formula  symmetry  method  vibrational free energy (50 K) [meV/atom]  vibrational free energy (100 K) [meV/atom]  vibrational free energy (200 K) [meV/atom]  vibrational free energy (298 K) [meV/atom]  vibrational free energy (600 K) [meV/atom]  vibrational free energy (1000 K) [meV/atom]
orthorhombic aluminum thiophosphate  I222  r2SCAN+rVV10  53  50  35  12  -97  -299
orthorhombic lanthanum titanium sulfide (La2TiS5)  Pnma  r2SCAN meta-GGA  37  34  18  -7  -129  -348
triclinic C8H22Al2F2N2O8P2  P-1  r2SCAN+rVV10  211  210  204  194  146  45
beta-MgCl2  P-3m1  r2SCAN+rVV10  38  35  20  -5  -124  -340
monoclinic BiCsSiS4  P2_1/c  r2SCAN+rVV10  37  32  10  -21  -159  -399
BTe  R-3m  r2SCAN+rVV10  65  62  50  30  -68  -254
BaSrSn  Pnma  r2SCAN meta-GGA  13  4  -31  -77  -265  -574
orthorhombic cadmium beryllium oxide (Cd3BeO4)  Pmn2_1  r2SCAN meta-GGA  62  59  46  25  -74  -261
azurite Cu3(CO3)2(OH)2  -  r2SCAN meta-GGA  126  124  117  103  33  -107
CePtBi  F-43m  r2SCAN+rVV10  17  9  -21  -63  -237  -527
cubic rhodium vanadium sulfide (Rh3VS4)  P-43m  r2SCAN meta-GGA  43  40  23  -2  -121  -336
monoclinic calcium indium niobium oxide (Ca2InNbO6)  P2_1/c  r2SCAN meta-GGA  61  60  50  33  -56  -231
rhombohedral LaCaPS  R3m  r2SCAN+rVV10  33  30  14  -14  -140  -367
tetragonal hafnium telluride (Hf5Te4)  I4/m  r2SCAN meta-GGA  21  16  -10  -47  -205  -474
monoclinic MgCu2SiSe2S2  C2  r2SCAN meta-GGA  39  35  18  -9  -134  -357
sodium chloride  -  r2SCAN meta-GGA  27  23  4  -28  -167  -411
trigonal sodium manganese oxide (Na14Mn2O9)  P-3  r2SCAN+U  47  45  34  13  -90  -284
A15 Mo3Si  Pm-3n  r2SCAN meta-GGA  43  41  29  8  -99  -299
monoclinic hafnium telluride (Hf2Te)  C2/m  r2SCAN meta-GGA  21  15  -11  -48  -207  -478
rhombohedral Ba6SrZrB6O18  R-3  r2SCAN meta-GGA  83  80  69  50  -40  -212
IrPS  P213  r2SCAN meta-GGA  57  56  47  30  -60  -236
cubic rubidium selenide  -  r2SCAN+rVV10  12  3  -33  -80  -271  -584
BaCrSi4O10  P4/ncc  r2SCAN+U  90  88  79  64  -16  -172
trigonal Sm2O2Se  P-3m1  r2SCAN meta-GGA  45  42  28  4  -109  -317
orthorhombic zinc beryllium telluride (ZnBeTe2)  Pmn2_1  r2SCAN+rVV10  37  32  12  -17  -150  -385
wurtzite-derived Mg2SbN3  -  r2SCAN meta-GGA  75  74  68  54  -21  -174
Ba2O(SO4)  C2/m  r2SCAN meta-GGA  71  67  51  27  -80  -275
monoclinic ZrPN3  C2/c  r2SCAN meta-GGA  95  94  89  78  14  -122
trigonal gallium aluminum oxide (Ga2Al4O9)  P-3c1  r2SCAN meta-GGA  86  85  81  72  10  -124
CaGeSeO6  P312  r2SCAN meta-GGA  79  78  72  59  -12  -162
monoclinic ZnLiNa3TeO6  C2  r2SCAN meta-GGA  62  61  53  37  -50  -220
Ba4SnSb4  P42/nmc  r2SCAN+rVV10  14  5  -29  -74  -259  -564